formula & space group & case & theory & min. optical phonon freq. at Γ (imag. as negative) [cm-1] \\
\hline
VSi₂ & Fddd, No. 70 & biaxially strained by -1.5% in the (100) plane & HSE06 & 213.6 \\